Simulation summary

[transition-state theory on rev-vdW-DF2//r2SCAN+rVV10] β-Si3N4(0001) with 6.0 OH and 6.0 NH per nm², reaction N-H* + HfCl4 → N-HfCl3* + HCl, 1.50 nm² cell, gas at 10 Pa (remark: this method missed its lab check on sticking probabilities; a higher saddle may lie on the way; a lower path may exist; includes a surface proton's move; other bonds change too; the slab has a lower form; with estimated vibrations): log10 of the net rate per site in s⁻¹, ignoring competing reactions (150 °C) = -17.1, log10 of the net rate per site in s⁻¹, ignoring competing reactions (250 °C) = -13.5, log10 of the net rate per site in s⁻¹, ignoring competing reactions (350 °C) = -11.5, log10 of the net rate per site in s⁻¹, ignoring competing reactions (450 °C) = -10.0
[HSE06 on r2SCAN geometries] amorphous InGaO_x (In/Ga = 3/1), O atom (bonded to 2 In and 1 Ga at 1.83 to 2.07 Å), quenched sample no. 4, free of defects (remark: such values missed their lab check; a learned potential made the glass): quadrupole coupling C_Q of ¹⁷O = 5.80 MHz
[scalar-relativistic r2SCAN] isolated neutral Kr–La atom pair, lowest-lying state found, unrestricted orbitals: net number of unpaired spins (0.8 Å apart) = 1, net number of unpaired spins (0.9 Å apart) = 1, net number of unpaired spins (1 Å apart) = 1, net number of unpaired spins (1.1 Å apart) = 1, net number of unpaired spins (1.2 Å apart) = 3, net number of unpaired spins (1.3 Å apart) = 1
[r2SCAN-D4//ωB97X-D3(BJ)] electron-induced cleavage of a free SiCl2(CO) molecule into neutral SiCl2, the CO⁺ fragment ion and 2 outgoing electrons (remark: not checked against measurements): thermochemical threshold energy at 0 K = 13.91 eV
[HSE06] threefold-coordinated Ge atom bonded to two Ge and one O, close to the GeO2/Ge(001) interface, 0.9 Å into the Ge from interface 1, total charge +1, reaction: Ge-H + H in a bond of the channel → bare Ge + H2 (remark: one path at one site in one model; not checked against measurements): reaction energy (final less initial state) = 0.05 eV
[HISS] c-Si, Mg_Si center, spin magnetic moments of 2 and 1 μB in charge states 0 and -1, respectively (remark: the spin is unsure; such values missed their lab check): vertical emission energy if radiative (electron capture at charge 0) = 0.62 eV, vertical photoionization energy (electron release from charge -1) = 0.96 eV, vertical emission energy if radiative (hole capture at charge -1) = 0.46 eV, vertical photoionization energy (hole release from charge 0) = 0.79 eV
[LDA] SrTiO3 (perovskite), (111)-oriented film under +2% biaxial strain, space group P1, pseudocubic axes with a ≤ b ≤ c (remark: not checked against measurements; functionals give different space groups; the cell is polar, so this may be a frozen ferroelectric's response; omits the quantum motion that keeps real SrTiO3 non-polar): ionic polarization from formal charges = 14.4 μC/cm²
[r2SCAN] rock-salt TiN(001) / bcc W(110) junction, stacking from bottom to top, 12:15 coincidence cell, strain ≤ 1.7%, close-packed rows rotated by 8° from one crystal to the next (remark: an idealized interface): net Bader charge per area of the lower TiN = -1.0 e/nm², net Bader charge per area of the upper W = 1.0 e/nm²
[r2SCAN on HSE06 geometries] low quartz (SiO2), B_Si–F_O, charge -1, spin 1/2, about C1 symmetry, nucleus: O with 2 Si at 1.60 to 1.65 Å, 1.65 Å from the atom with the most spin, the higher in isotropic coupling's size of 2 such (remark: this charge is never the stable one): quadrupole coupling eQVzz/h of ¹⁷O = -5.33 MHz, net spin on the atom (in its Voronoi cell) = 0.037 electrons
[ωB97M-V//ωB97X-D3(BJ)] gaseous Si(allyl)H2, name: (allyl)dihydridosilicon (remark: not checked against measurements): adiabatic electron affinity (the anion is rearranged) = 1.44 eV
[LDA] polar orthorhombic (Pca21) Hf0.5Zr0.5O2 with Si on 6.25% of the cation sites, (111) film at -2% biaxial strain, one quasi-random Hf15Zr15Si2O64 cell, single domain, axis 1 the long one and 3 along the polarization as counted from fluorite (remark: not checked against measurements): piezoelectric constant e33 = -2.61 C/m², piezoelectric constant e31 = -1.05 C/m², piezoelectric constant e32 = -2.03 C/m², piezoelectric constant e15 = -0.15 C/m², piezoelectric constant e24 = 1.28 C/m²
[a mean-field microkinetic model on r2SCAN+rVV10//rev-vdW-DF2 (worse than guessing on published processes)] Ir(MeCp)(cod)/purge/HCHO/purge thermal ALD cycle for Ir growth on Ir(111), doses: 10 Pa for 2 s then 100 Pa for 10 s, with 5 s purges, cod: 1,5-cyclooctadiene (remark: this model missed its lab check; the model has no sink for the precursor's carbon, so any that stays limits growth; no growth of Ir, with solid C favoured; that may be false, as this functional puts deposition too far uphill): net Ir growth per cycle (100 °C) = 0.00 atoms/nm², net Ir growth per cycle (200 °C) = 0.00 atoms/nm², net Ir growth per cycle (300 °C) = 0.00 atoms/nm², net Ir growth per cycle (400 °C) = 0.00 atoms/nm²
[r2SCAN] Al (space group Fm-3m, no. 225), Mn-Mn pair (Mn on Al's site), 108-site supercell, 3.96 Å apart, on lattice sites 3.99 Å apart, sharing 4 host neighbours, parallel moments: change in the relaxation volume on pairing = 0.7 Å³, largest displacement of a host atom = 0.05 Å, Bader charge of Mn = -0.36 e, shortest Mn-Al distance = 2.77 Å, displacement of Mn off the lattice site = 0.02 Å
[optB88-vdW//r2SCAN+rVV10] amorphous Al2O3 with 7.2 OH per nm², reaction O-H* + Mo(PhEt)2 → O-Mo(PhEt)(PhEt·H)* (Mo(PhEt)2 = bis(ethylbenzene)molybdenum), 2.22 nm² cell (remark: not checked against measurements; one patch of a glass that a learned potential made; other bonds change too; the slab has a lower form): reaction energy (from the separated reactants to the adsorbed products, with the surface annealed) = -1.31 eV
[PBEsol on r2SCAN+rVV10 geometries] Bi-doped rutile TiO2 with 1 Bi replacing Ti and 1 interstitial H per 8 formula units, space group P1, lowest-energy configuration sampled, fully relaxed at zero pressure, a ≤ b in the parent rutile frame (remark: not checked against measurements): mean Born effective charge of Ti along a = 5.54 e, mean Born effective charge of Ti along b = 5.70 e, mean Born effective charge of Ti along c = 6.72 e, mean Born effective charge of Bi along a = 4.86 e, mean Born effective charge of Bi along b = 5.05 e, mean Born effective charge of Bi along c = 6.06 e
[a collision-limit estimate on r2SCAN-D4//PBE0-D3(BJ)] gas-phase reaction PbMe → Pb + Me (remark: not checked against measurements; spin-orbit coupling is treated only roughly): log10 of an upper bound on the high-pressure rate constant in s⁻¹ (200 °C) = 0.8, log10 of an upper bound on the high-pressure rate constant in s⁻¹ (300 °C) = 3.3, log10 of an upper bound on the high-pressure rate constant in s⁻¹ (400 °C) = 5.0
[r2SCAN+rVV10] polar orthorhombic (Pca21) Hf0.5Zr0.5O2 with Y on 12.5% of the cation sites and Nb on 12.5% of the cation sites, stress-free, one quasi-random Hf12Zr12Y4Nb4O64 cell: density = 7.642 g/cm³, effective polar phonon frequency = 294 cm-1
[transition-state theory on optB88-vdW//r2SCAN+rVV10] bare Ru(0001), reaction Ru(EtCp)2 → C14H17Ru* + H* (by C-H scission; Ru(EtCp)2 = bis(ethylcyclopentadienyl)ruthenium) at a full inhibitor layer of ethanethiol (bound by EtSH → C2H5S* + ½ H2; 6.3 per nm²), less one molecule per cell,, 1.57 nm² cell, gas at 10 Pa (remark: not checked against measurements; an unconfirmed saddle; with estimated vibrations): Arrhenius activation energy of the reaction from the adsorbed state (250 °C) = 0.99 eV, log10 of the rate constant of the reaction from the adsorbed state in s⁻¹ (250 °C) = 3.3, log10 of the reverse rate constant in s⁻¹ (250 °C) = 9.1, log10 of the reaction probability per collision (250 °C) = -8.5
[r2SCAN+rVV10] free-standing Hf0.5Zr0.5O2 slab (parent phase: polar orthorhombic Pca21, orientation: (100), cation layers: 6), spontaneous polarization along c, Hf/Zr/Hf/Zr plane sequence, top and bottom surfaces each with 1 HCl added per 26 Å² (remark: not checked against measurements): surface stress along the cell's 5.04 Å edge (positive if tensile) = -1.91 N/m, surface stress perpendicular to the cell's 5.04 Å edge (positive if tensile) = -2.21 N/m, magnitude of the shear surface stress along the cell's 5.04 Å edge = 2.41 N/m
[ωB97X-D3(BJ)] gaseous PtI2⁻, doublet, anion of: platinum diiodide: Pt-I distance (center to ligand) = 2.535 Å, I-Pt-I angle = 179 degrees
[r2SCAN with HSE06 band edges] YAG (Y3Al5O12) (space group Ia-3d, no. 230), Si_Al center, Wyckoff position 24d, coordinated by 4 O at an average distance of 1.77 Å (remark: a further charge may be stable; this method missed its lab check): highest stable charge = 1 e, lowest stable charge = 0.00 e
[B3LYP-D4/C-PCM] the first intermediate in the aqueous oxidation of the Si-Si bond of SiH2-SiH2 in the ring SiH2(SiH2)3 (a cluster model of amorphous silicon) by HO2⁻, 3 further explicit waters, etchant at 1 mol/L, multistep oxidation; at this point: with the bond whole: Si-Si distance (bond to the leaving group) = 2.387 Å
[HSE06 (partly with r2SCAN force constants) + T-matrix and Boltzmann transport] 4H-SiC (space group P63mc), interstitial Ni, 4H polytype, neutral, 1e20 defects/cm³, averaged over directions (remark: the same calculation in r2SCAN missed its lab check; from a small supercell, whose images affect the defect strongly): lattice thermal conductivity at 300 K (with only the defect's force-constant change, as if it had no mass) = 342 W/(m K)
[rev-vdW-DF2//r2SCAN+rVV10] amorphous InGaZnO4 with 6.9 OH per nm², reaction O-H* + O-Sn(NMe2)3* → (O)2Sn(NMe2)2* + HNMe2 (later ligand exchange; following O-H* + Sn(NMe2)4 → O-Sn(NMe2)3* + HNMe2; the grafted Sn is bonded to two O of the surface), 1.16 nm² cell (remark: not checked against measurements; one patch of a glass that a learned potential made): reaction energy (to the separated products, at the best site found) = 1.31 eV